Within RPBE//rev-vdW-DF2, CH3C(CH3)NCCHN adsorbed on Co/Si-terminated CoSi(100) (remark: the same calculation in rev-vdW-DF2 missed its lab check) is found to have a formation energy (gas-phase references: CH4, NH3, H2) of 7.77 eV. Within HISS, amorphous gallium zinc oxide (1:1 Ga:Zn) with one O replaced by Cl (O site, d(O–Ga) = 1.84, 1.89 Å and d(O–Zn) = 1.91 Å in the pristine structure, E_F = E_CBM, chemical potentials from ½Cl2 and ½O2) (remark: a learned potential made the glass; not checked against measurements; one site in one model; includes a lasting rearrangement of the glass) is found to have a formation energy in charge state -1 of 2.17 eV.